{"formula": "GeSi4C5", "sg": "R3m", "xc": "GFN1-xTB (tight binding)", "hole eff. mass (directional harmonic avg.) [mₑ]": 1.042, "shear modulus (VRH average) [GPa]": 129.9, "Hill-averaged Young's modulus [GPa]": 319.3, "elastic constant C11 [GPa]": 384.8, "elastic constant C12 [GPa]": 120.2}
{"formula": "La2SiGeO7", "sg": "Cm, monoclinic", "xc": "mBJ", "remark": "doubtful", "hole eff. mass (directional harmonic avg.) [mₑ]": 4.629}
{"formula": "NaNbS3", "sg": "R3c, rhombohedral", "xc": "DFT (r2SCAN)", "hole eff. mass (directional harmonic avg.) [mₑ]": 0.967}
{"formula": "GaAlInP3", "sg": "Cm, monoclinic", "xc": "DFT (r2SCAN)", "hole eff. mass (directional harmonic avg.) [mₑ]": 0.277, "E − E(P3m1 order, 33% unlike pairs) [meV atom⁻¹]": -7.768}
{"formula": "CSi2O6", "sg": "C222, orthorhombic", "xc": "DFT (PBEsol)", "remark": "doubtful", "hole eff. mass (directional harmonic avg.) [mₑ]": 2.403}
{"formula": "Zn2Sn2P3As", "sg": "C2, monoclinic", "xc": "PBEsol+U", "hole eff. mass (directional harmonic avg.) [mₑ]": 0.147}
{"formula": "Ga2Te2ClI", "case": "sheet, +1.5% biaxial strain in its plane", "xc": "PW91", "hole eff. mass (directional harmonic avg.) [mₑ]": 0.411}
{"formula": "K2CdF2Cl2", "sg": "P4/mmm, tetragonal", "xc": "r²SCAN+D3(BJ)", "hole eff. mass (directional harmonic avg.) [mₑ]": 1.158}
{"formula": "ordered NaBr0.75Cl0.25", "sg": "Pm-3m, cubic", "case": "(001) plane strained biaxially by +1%", "xc": "SCAN", "hole eff. mass (directional harmonic avg.) [mₑ]": 1.085, "E_strained − E_unstrained [meV atom⁻¹]": 0.114, "average in-plane stress (σ_xx + σ_yy)/2 (tensile > 0) [GPa]": 0.337}
{"formula": "GeSi2N4", "sg": "Pm, monoclinic", "case": "P = 10 GPa", "xc": "GFN1-xTB (tight binding)", "hole eff. mass (directional harmonic avg.) [mₑ]": 2.278}
{"formula": "Pb4SSeTe2", "sg": "Pmm2, orthorhombic", "case": "(001) plane strained biaxially by +0.8%", "xc": "DFT (PBE)", "hole eff. mass (directional harmonic avg.) [mₑ]": 0.130, "E_strained − E_unstrained [meV atom⁻¹]": 1.033, "average in-plane stress (σ_xx + σ_yy)/2 (tensile > 0) [GPa]": 0.638}
{"formula": "ordered Sc0.5In0.5N", "sg": "P4/mmm, tetragonal", "xc": "SCAN", "remark": "doubtful", "hole eff. mass (directional harmonic avg.) [mₑ]": 0.525}
{"formula": "titanium orthosilicate", "sg": "F-43m, cubic", "xc": "r²SCAN+D3(BJ)-ATM", "remark": "doubtful", "hole eff. mass (directional harmonic avg.) [mₑ]": 1.653}
{"formula": "ScInSiGeO7", "sg": "P1, triclinic", "xc": "DFT (PBE)", "hole eff. mass (directional harmonic avg.) [mₑ]": 2.141}
{"formula": "Al8Te2Se3S3", "sg": "Cm, monoclinic", "xc": "DFT-LDA", "hole eff. mass (directional harmonic avg.) [mₑ]": 0.660}
{"formula": "Sr2ZrSnO6", "sg": "P4/mmm, tetragonal", "xc": "DFT (PBEsol)", "remark": "doubtful", "hole eff. mass (directional harmonic avg.) [mₑ]": 1.325}
{"formula": "In2Ge4O11", "sg": "P-1, triclinic", "xc": "r²SCAN+D3(BJ)", "remark": "doubtful", "hole eff. mass (directional harmonic avg.) [mₑ]": 6.522}
{"formula": "spinel nickel germanate", "xc": "mBJ", "hole eff. mass (directional harmonic avg.) [mₑ]": 1.880, "largest on-site spin moment [Bohr magnetons]": 1.779, "experimental value": "ordered moment 2.2 μB (spinel, for Ni, neutron diffraction)"}
{"formula": "GeBi2Sb2S7", "sg": "P-3m1", "xc": "rev-vdW-DF2", "hole eff. mass (directional harmonic avg.) [mₑ]": 0.386}
{"formula": "Cs2Sn2Cl3Br3", "sg": "Pmm2, orthorhombic", "case": "under biaxial strain of +2.4% in the (001) plane, other dimensions fixed", "xc": "MS2", "hole eff. mass (directional harmonic avg.) [mₑ]": 0.176}
{"formula": "zinc metastannate", "sg": "R3c, rhombohedral", "case": "under biaxial strain of -3.6% in the (0001) plane, other dimensions fixed", "xc": "PW91", "hole eff. mass (directional harmonic avg.) [mₑ]": 1.765}
{"formula": "LiH2OCl", "sg": "Cmcm", "case": "-0.75% biaxial strain in the (100) plane", "xc": "DFT (r2SCAN)", "remark": "doubtful", "hole eff. mass (directional harmonic avg.) [mₑ]": 1.581}
{"formula": "HfZr2SiO8", "sg": "P-4m2, tetragonal", "case": "cell parameters taken from HfZr2TiO8", "xc": "DFT (PBE)", "remark": "doubtful", "hole eff. mass (directional harmonic avg.) [mₑ]": 2.132}
{"formula": "NaZnVO4", "sg": "Cmcm", "xc": "DFT (PBEsol)", "remark": "doubtful", "hole eff. mass (directional harmonic avg.) [mₑ]": 2.907}